PBEsol predicts that a neutral Zr vacancy in ZrTi2N3 (P-3m1) (48-atom cell) has a density of states within about 0.4 eV of the Fermi level of 0.357 states/eV per atom.

PBEsol+DMFT predicts that Nb replacing Zr in Fe9ZrHf2 (R-3m) (1 in 4) has a largest lasting moment of a d shell in the paramagnet of 1.314 μB and a largest instantaneous moment of a d shell of 2.162 μB.

r²SCAN gives Ti5Ir6Zn (Immm) a volume of 14.6 Å³/atom.

r2SCAN+SOC predicts that ordered Mg1.5Zn1.5La(11-20) (R3m) (12.5 Å film) has a work function of 3.44 eV.

r2SCAN+SOC gives the neutral Pt vacancy (site 3 of 5) in Pt14MoNb (P4/mmm) (32-atom cell) a density of states within about 0.4 eV of the Fermi level of 0.943 states/eV per atom.

r2SCAN+D3(BJ) predicts that GaIn4AlSe6 (Cm) has a hole mass (harmonic mean over directions) of 0.291 m_e and an energy of mixing from In5GaSe6 and Al5GaSe6 in the Cm structure of -0.921 meV/atom.

LDA+SOC gives Ir3U(111) (Pm-3m) (9.2 Å film) a surface energy of 2.55 J/m2.

r2SCAN+D3(BJ)-ATM+SOC predicts that AuPd4W(110) (Pmmm) (4.5 Å film) has a work function of 4.98 eV.